Calculated properties

| crystal | space group | case | theory | remark | work function φ [eV] | measured |
|---|---|---|---|---|---|---|
| alpha-elemental iron(0 0 1) surface | - | 4.2 Å thick film | DFT (PBE) | - | 3.49 | work function 4.4 eV ((001) face, approximate value) |
| WRu(112̄0) surface | R3̄m | 4.1 Å thick film | DFT (PBEsol) | - | 4.18 | - |
| CoSb2Te4 | R-3m | sheet, 2 layers | optB88-vdW | - | 4.07 | - |
| MnP-type palladium monosilicide(0 0 1) surface | Pnma | 9.1 Å thick film | DFT (PBE) | - | 4.66 | - |
| Cu₂HfP₂(0001) surface | P3̄m1 | 6.1 Å thick film | DFT (PBE) | doubtful | 4.14 | - |
| hexagonal rhenium diboride(101̄0) surface | - | 7.6 Å thick film | DFT (r2SCAN) | - | 4.82 | - |
| tetragonal caesium superoxide(0 0 1) surface | - | 14.3 Å thick film | DFT (PBE) | - | 3.77 | - |
| Li₂AgP(0001) surface | P6₃/mmc | 3.8 Å thick film | PW91 | doubtful | 1.99 | - |